SrAg2, film, in (110) orientation,, about 8 Å thick; PBEsol; average DOS within approximately ±0.2 eV of the Fermi level: 0.490 states/eV per atom
TiCoSi4 (Amm2, #38); LDA; average DOS within approximately ±0.2 eV of the Fermi level: 0.562 states/eV per atom